{"formula": "gas-phase silylation Ni(acac)2 + Si2H6 → Ni(SiH3)(acac) + SiH3OC(CH3)(CHC(CH3)(O))", "case": "acac: acetylacetonate", "xc": "ωB97X-D3(BJ)", "remark": "a ground state's spin is unsure", "ΔS of reaction at 1 bar and 298 K [J/(mol K)]": 29.7, "ΔZPE_rxn [kJ/mol]": 3.2}
{"formula": "In(CH3)3 + SiH2 → In(SiH2CH3)(CH3)2 (insertion, gas phase)", "xc": "ωB97X-D3(BJ)", "ΔS of reaction at 1 bar and 298 K [J/(mol K)]": -145.2, "ΔZPE_rxn [kJ/mol]": 18.3}
{"formula": "gas-phase reaction Al(CH3)3 + SiF(OSiH3)3 → Al(CH3)2F + Si(CH3)(OSiH3)3", "case": "second reactant: a molecular model of a fluoride; surface modeled: silica", "xc": "ωB97X-D3(BJ)", "ΔS of reaction at 1 bar and 298 K [J/(mol K)]": -1.8, "ΔZPE_rxn [kJ/mol]": 3.9}
{"formula": "gas-phase protolysis Rh(Me-amd)(CO)2 + CH3OH → Rh(CH3O)(CO)2 + HMe-amd", "case": "HMe-amd: N,N'-dimethylacetamidine, Me-amd: N,N'-dimethylacetamidinate", "xc": "ωB97X-D3(BJ)", "ΔS of reaction at 1 bar and 298 K [J/(mol K)]": 35.4, "ΔZPE_rxn [kJ/mol]": 0.6}
{"formula": "gas-phase formation of BCl2OCHO and HCl from BCl3 and HCOOH by protonolysis", "xc": "ωB97X-D3(BJ)", "ΔS of reaction at 1 bar and 298 K [J/(mol K)]": -4.6, "ΔZPE_rxn [kJ/mol]": -10.6}
{"formula": "gas-phase formation of NbBr4Cl and AlBrCl2 from NbBr5 and AlCl3 via ligand exchange", "xc": "ωB97X-D3(BJ)", "ΔS of reaction at 1 bar and 298 K [J/(mol K)]": 16.1, "ΔZPE_rxn [kJ/mol]": 0.2}
{"formula": "gas-phase ligand exchange SiH3N(CH3)2 + Zn(C2H5)2 → SiH3CH2CH3 + Zn(N(CH3)2)(C2H5)", "xc": "ωB97X-D3(BJ)", "ΔS of reaction at 1 bar and 298 K [J/(mol K)]": 3.0, "ΔZPE_rxn [kJ/mol]": -0.5}
{"formula": "the gas-phase ligand exchange Rh(C2H4)2(acac) + BH3 → RhH(C2H4)2 + BH2OC(CH3)(CHC(CH3)(O))", "case": "acac: acetylacetonate", "xc": "ωB97X-D3(BJ)", "ΔS of reaction at 1 bar and 298 K [J/(mol K)]": 40.8, "ΔZPE_rxn [kJ/mol]": 6.8}
{"formula": "gas-phase reaction Al(CH3)3 + cyclo[OSiH2OSiH2] → Al(OSiH2OSiH2CH3)(CH3)2", "case": "second reactant: a molecular model of a siloxane ring of two Si; surface modeled: silica", "xc": "ωB97X-D3(BJ)", "remark": "the new group bends back onto the metal, which a surface may not allow", "ΔS of reaction at 1 bar and 298 K [J/(mol K)]": -149.4, "ΔZPE_rxn [kJ/mol]": 9.7}
{"formula": "gas-phase reaction MoO2Br2 + SiH(OSiH3)3 → Mo(OSi(OSiH3)3)(OH)Br2", "case": "second reactant: a molecular model of a hydride; surface modeled: silica", "xc": "ωB97X-D3(BJ)", "remark": "the new group bends back onto the metal, which a surface may not allow", "ΔS of reaction at 1 bar and 298 K [J/(mol K)]": -170.3, "ΔZPE_rxn [kJ/mol]": 9.3}
{"formula": "gas-phase reaction WCl5 + Si(NH2)4 → W(NHSi(NH2)3)Cl4 + HCl", "case": "second reactant: a molecular model of an amino group; surface modeled: silicon nitride", "xc": "ωB97X-D3(BJ)", "remark": "the new group bends back onto the metal, which a surface may not allow", "ΔS of reaction at 1 bar and 298 K [J/(mol K)]": -26.0, "ΔZPE_rxn [kJ/mol]": -6.2}
{"formula": "gas-phase formation of NbHCl4 and SiHCl3 from NbCl5 and SiH2Cl2 via ligand exchange", "xc": "ωB97X-D3(BJ)", "ΔS of reaction at 1 bar and 298 K [J/(mol K)]": 9.3, "ΔZPE_rxn [kJ/mol]": 0.1}
{"formula": "gas-phase formation of WO2ClI and HCl from WO2Cl2 and HI by protonolysis", "xc": "ωB97X-D3(BJ)", "ΔS of reaction at 1 bar and 298 K [J/(mol K)]": 4.1, "ΔZPE_rxn [kJ/mol]": 2.0}
{"formula": "gas-phase formation of SiHCl2CH2CH3 and ZnH(C2H5) from SiH2Cl2 and Zn(C2H5)2 via ligand exchange", "xc": "ωB97X-D3(BJ)", "ΔS of reaction at 1 bar and 298 K [J/(mol K)]": -8.5, "ΔZPE_rxn [kJ/mol]": -1.2}
{"formula": "gas-phase abstraction Ru(CH2CHCHCH2)(PhEt) + CH3 → Ru(cyclo[C(CHCH3)CHCHCHCHCH])(CH2CHCHCH2) + CH4", "case": "PhEt: ethylbenzene", "xc": "ωB97X-D3(BJ)", "ΔS of reaction at 1 bar and 298 K [J/(mol K)]": -3.0, "ΔZPE_rxn [kJ/mol]": 2.7}
{"formula": "gas-phase ligand exchange Ni(CH2CHCH2)Cp + Al(CH3)3 → Ni(CH3)Cp + Al(CH2CHCH2)(CH3)2", "xc": "ωB97X-D3(BJ)", "ΔS of reaction at 1 bar and 298 K [J/(mol K)]": 40.1, "ΔZPE_rxn [kJ/mol]": -2.3}